| Crystal | Space group | System | Theory | Result |
|---|---|---|---|---|
| orthorhombic HfNb3Si4 | No. 47 | at 4 GPa | DFT (PBEsol) | distance from silicon to the furthest atom in its first coordination sphere 2.991 Å; (V − V0)/V0 -2.320 % |
| triclinic ordered Hf0.25Zr0.75O2 | No. 1 | +3% uniaxial strain along [001] | DFT (PBE) | lattice parameter along the a axis 5.161 Å; cell length b 5.177 Å; c lattice constant 5.526 Å; crystallographic density Dx 6.622 g/cm³; average nearest-neighbor distance 2.083 Å; shortest center-to-vertex distance in the Hf coordination polyhedron 2.039 Å |
| rhombohedral HfSn3S8 | No. 166 | - | mBJ | electron effective mass m* 0.51 mₑ |
| ordered MoSe0.5S1.5 | - | isolated sheet | CHGNet 0.3.0 (machine-learned potential) | lowest zone-center optical phonon frequency (negative if imaginary) 118.0 cm^-1 |